{"compound": "the gas-phase dissociative ionization e⁻ + ZrCpH → ZrH + Cp⁺ + 2 e⁻", "method": "B2GP-PLYP-D3(BJ)//ωB97X-D3(BJ)", "remark": "not checked against measurements; a ground state's spin is unsure", "Eth (thermochemical, 0 K) [eV]": 13.14}
{"compound": "gas-phase dissociative electron attachment e⁻ + HfCl4(NCMe) → HfCl3(NCMe) + Cl⁻", "system": "NCMe: acetonitrile", "method": "r2SCAN-D4//ωB97X-D3(BJ)", "remark": "not checked against measurements", "Eth (thermochemical, 0 K) [eV]": 0.91}
{"compound": "gas-phase dissociative electron attachment e⁻ + SnMe3(CH2Ph) → SnMe3⁻ + CH2Ph", "method": "r2SCAN-D4//ωB97X-D3(BJ)", "remark": "not checked against measurements", "Eth (thermochemical, 0 K) [eV]": 0.71}
{"compound": "the gas-phase dissociative electron attachment e⁻ + SbH3 → SbH2 + H⁻", "method": "r2SCAN-D4//ωB97X-D3(BJ)", "remark": "not checked against measurements", "Eth (thermochemical, 0 K) [eV]": 2.05}
{"compound": "gas-phase dissociative ionization e⁻ + Mo(cod)(CO)4 → Mo(cod)(CO)3⁺ + CO + 2 e⁻", "system": "cod: 1,5-cyclooctadiene", "method": "B2GP-PLYP-D3(BJ)//ωB97X-D3(BJ)", "remark": "not checked against measurements", "Eth (thermochemical, 0 K) [eV]": 8.74}
{"compound": "the gas-phase dissociative ionization e⁻ + SiF3(OMe) → SiF2(OMe)⁺ + F + 2 e⁻", "method": "r2SCAN-D4//ωB97X-D3(BJ)", "remark": "not checked against measurements", "Eth (thermochemical, 0 K) [eV]": 14.86}
{"compound": "Mo(CO)5⁻ formation through loss of neutral H2O in DEA to gaseous Mo(CO)5(OH2)", "method": "ωB97M-V//ωB97X-D3(BJ)", "remark": "not checked against measurements", "Eth (thermochemical, 0 K) [eV]": -1.02}
{"compound": "gas-phase dissociative ionization e⁻ + ZnMe(NEt2) → Zn(NEt2)⁺ + CH3 + 2 e⁻", "method": "PBE0-D3(BJ)//ωB97X-D3(BJ)", "remark": "not checked against measurements", "Eth (thermochemical, 0 K) [eV]": 10.14}
{"compound": "the gas-phase dissociative ionization e⁻ + SiMe3Et → SiMe3⁺ + C2H5 + 2 e⁻", "method": "r2SCAN-D4//ωB97X-D3(BJ)", "remark": "not checked against measurements", "Eth (thermochemical, 0 K) [eV]": 9.70}
{"compound": "gas-phase dissociative ionization e⁻ + WO(OMe) → WO⁺ + OCH3 + 2 e⁻", "method": "r2SCAN-D4//ωB97X-D3(BJ)", "remark": "not checked against measurements", "Eth (thermochemical, 0 K) [eV]": 12.30}
{"compound": "dissociative electron ionisation of an isolated OsOF2 molecule into OsOF⁺, atomic fluorine and 2 outgoing electrons", "method": "PBE0-D3(BJ)//ωB97X-D3(BJ)", "remark": "not checked against measurements; a ground state's spin is unsure", "Eth (thermochemical, 0 K) [eV]": 14.29}
{"compound": "the gas-phase dissociative ionization e⁻ + CuCl(CO) → Cu(CO)⁺ + Cl + 2 e⁻", "method": "PBE0-D3(BJ)//ωB97X-D3(BJ)", "remark": "not checked against measurements", "Eth (thermochemical, 0 K) [eV]": 11.65}
{"compound": "the gas-phase dissociative ionization e⁻ + GeHFCl2 → GeFCl2⁺ + H + 2 e⁻", "method": "r2SCAN-D4//ωB97X-D3(BJ)", "remark": "not checked against measurements", "Eth (thermochemical, 0 K) [eV]": 12.24}
{"compound": "gas-phase dissociative ionization e⁻ + Ti(C5Me5)(OMe)3 → Ti(OMe)3⁺ + C5Me5 + 2 e⁻", "method": "ωB97M-V//ωB97X-D3(BJ)", "remark": "not checked against measurements", "Eth (thermochemical, 0 K) [eV]": 9.62}
{"compound": "gas-phase dissociative ionization e⁻ + MoO2(acac)2 → MoO2(acac) + acac⁺ (rearranged) + 2 e⁻", "system": "acac: acetylacetonato", "method": "B2GP-PLYP-D3(BJ)//ωB97X-D3(BJ)", "remark": "not checked against measurements", "Eth (thermochemical, 0 K) [eV]": 11.88}
{"compound": "gas-phase dissociative electron attachment e⁻ + GaH3(SMe2) → GaH3⁻ + Me2S", "method": "r2SCAN-D4//ωB97X-D3(BJ)", "remark": "not checked against measurements", "Eth (thermochemical, 0 K) [eV]": 0.38}
{"compound": "gas-phase EI fragmentation pathway SiO(OH)2 + e⁻ → [SiO(OH)]⁺ + OH + 2e⁻", "method": "r2SCAN-D4//ωB97X-D3(BJ)", "remark": "not checked against measurements", "Eth (thermochemical, 0 K) [eV]": 14.46}
{"compound": "gas-phase dissociative electron attachment e⁻ + MeSO3H → CH2SO2OH + H⁻", "system": "parent molecule: methanesulfonic acid", "method": "ωB97M-V//ωB97X-D3(BJ)", "remark": "not checked against measurements", "Eth (thermochemical, 0 K) [eV]": 3.69}
{"compound": "the gas-phase dissociative ionization e⁻ + Sc(SiMe3)Cl2 → Sc(SiMe3)Cl⁺ (rearranged) + Cl + 2 e⁻", "method": "B2GP-PLYP-D3(BJ)//ωB97X-D3(BJ)", "remark": "not checked against measurements", "Eth (thermochemical, 0 K) [eV]": 11.12}
{"compound": "dissociative electron ionisation of an isolated GeH2 molecule into GeH⁺, atomic hydrogen and 2 outgoing electrons", "method": "CCSD(T)//ωB97X-D3(BJ)", "remark": "not checked against measurements", "Eth (thermochemical, 0 K) [eV]": 10.69}
{"compound": "gas-phase DEA reaction PtF4 + e⁻ → PtF3 + F⁻", "method": "CCSD(T)//ωB97X-D3(BJ)", "remark": "not checked against measurements", "Eth (thermochemical, 0 K) [eV]": -0.41}
{"compound": "the gas-phase dissociative electron attachment e⁻ + Ru(EtCp)Me(CO)2 → RuMe(CO)2 + EtCp⁻", "method": "ωB97M-V//ωB97X-D3(BJ)", "remark": "not checked against measurements", "Eth (thermochemical, 0 K) [eV]": 2.55}
{"compound": "gas-phase formation of a rearranged O2CH⁺ ion via e⁻ + Ca(O2CH)2 → Ca(O2CH) + O2CH⁺ + 2e⁻", "method": "B2GP-PLYP-D3(BJ)//ωB97X-D3(BJ)", "remark": "not checked against measurements", "Eth (thermochemical, 0 K) [eV]": 13.26}
{"compound": "gas-phase ion-pair formation e⁻ + Cu(acac)(OH2) → Cu(OH2)⁺ + acac⁻ + e⁻", "system": "acac: acetylacetonato", "method": "PBE0-D3(BJ)//ωB97X-D3(BJ)", "remark": "not checked against measurements", "Eth (thermochemical, 0 K) [eV]": 7.41}
{"compound": "the gas-phase dissociative ionization e⁻ + SnMeBr2 → SnMeBr + Br⁺ + 2 e⁻", "method": "CCSD(T)//ωB97X-D3(BJ)", "remark": "not checked against measurements", "Eth (thermochemical, 0 K) [eV]": 13.60}
{"compound": "reaction GeHFCl(g) + e⁻ → GeFCl⁺(g) + H⁻(g) + e⁻", "method": "CCSD(T)//ωB97X-D3(BJ)", "remark": "not checked against measurements", "Eth (thermochemical, 0 K) [eV]": 11.20}
{"compound": "dissociative electron attachment to gas-phase IrO producing Ir⁻ and O", "method": "PBE0-D3(BJ)//ωB97X-D3(BJ)", "remark": "not checked against measurements; a ground state's spin is unsure", "Eth (thermochemical, 0 K) [eV]": 3.16}
{"compound": "the gas-phase dissociative electron attachment e⁻ + ReS2 → ReS⁻ + S", "method": "CCSD(T)//ωB97X-D3(BJ)", "remark": "not checked against measurements; some of this molecule's thresholds have a large triples correction", "Eth (thermochemical, 0 K) [eV]": 2.92}
{"compound": "the gas-phase dissociative electron attachment e⁻ + NCl2Br → NCl2 + Br⁻", "method": "B2GP-PLYP-D3(BJ)//ωB97X-D3(BJ)", "remark": "not checked against measurements", "Eth (thermochemical, 0 K) [eV]": -2.24}
{"compound": "electron attachment to an isolated SiCl3(NCO) molecule with dissociation into neutral SiCl3 and the NCO⁻ anion", "method": "PBE0-D3(BJ)//ωB97X-D3(BJ)", "remark": "not checked against measurements", "Eth (thermochemical, 0 K) [eV]": 1.53}
{"compound": "the gas-phase ion-pair formation e⁻ + NMe → N⁺ + CH3⁻ + e⁻", "method": "CCSD(T)//ωB97X-D3(BJ)", "remark": "not checked against measurements", "Eth (thermochemical, 0 K) [eV]": 17.45}
{"compound": "gas-phase dissociative electron attachment e⁻ + PdMe → Pd⁻ + CH3", "method": "B2GP-PLYP-D3(BJ)//ωB97X-D3(BJ)", "remark": "not checked against measurements", "Eth (thermochemical, 0 K) [eV]": 1.34}